DFT results

formula & symmetry & system & theory & remark & result \\
\hline
ZrSiO4 & I41/amd & Mo on Zr's site & r2SCAN & - & distance from the Mo atom to its nearest neighbour, O (charge +2) 1.99 Å; displacement of the Mo atom from the lattice site (charge +2) 0.01 Å; distance from the Mo atom to its nearest neighbour, O (charge -1) 2.11 Å; displacement of the Mo atom from the lattice site (charge -1) 0.31 Å \\
PZT 50/50 & #160 & Mo incorporated on the Pb sublattice, at the 3a Wyckoff position with 9 O nearest neighbours, average distance 2.77 Å & HSE06 & this charge state isn't settled & distance from the Mo atom to its nearest neighbour, O (charge -3) 2.10 Å; displacement of the Mo atom from the lattice site (charge -3) 1.43 Å \\